DD-RSH-CAM run on ZnBaNaSb (space group F-43m) finished: calculated minimum vertical band gap = 1.050 eV
SCAN+rVV10 run on PbTlSbBr₆ (space group P312) finished: atomic volume = 37.1 Å³ per atom
PET-MAD-S 1.6+D3(BJ) (machine-learned potential) run on ordered In₀.₇₅Ga₀.₂₅Se (space group R3m) finished: K0 = 30 GPa
r²SCAN run on Ge4Si7C (space group Pm) finished: atomic volume = 19.1 Å³ per atom
HSE06 run on GaCu₂CoSc₄ (space group R-3m), (10-10) biaxial strain, ε = +1.2% finished: density of states within about 0.2 eV of the Fermi energy = 0.488 states/eV per atom, strain-induced change in total energy = 2.459 meV/atom, mean in-plane normal stress in the tension-positive convention = 1.905 GPa
PET-OMAD-S (machine-learned potential) run on CdAg₂GeTe₄ (space group I-42m) finished: formation energy = -0.10 eV/atom
r²SCAN run on Cr2PtB2 (space group Immm), on the lattice of Cr2NiB2 finished: density of states within about 0.2 eV of the Fermi energy = 0.576 states/eV per atom
PBEsol run on SrCF (space group C2/m) finished: electron effective mass = 0.88 m0
r²SCAN run on ordered Ta₀.₂₅Nb₀.₇₅B (space group Pm-3m), +1.6% strain applied along the [110] axis finished: theoretical density = 8.500 g/cm³, avg. NN distance rNN = 2.297 Å, minimum first-shell coordination distance d_min of B = 2.297 Å, longest B bond length in the first coordination shell = 2.312 Å, mean strain normal to the load axis = -0.398 %
LDA run on ordered LaZnAl₀.₇₅In₀.₂₅ (space group Pm) finished: density of states within about 0.4 eV of the Fermi energy = 0.617 states/eV per atom
PBEsol run on VNiBi (space group P63/mmc) (remark: not the ground state) finished: magnetic moment per atom = 0.42 Bohr magnetons per atom
EAM (force field) run on Co2Ni (space group P-3m1) finished: atomic volume = 11.1 Å³ per atom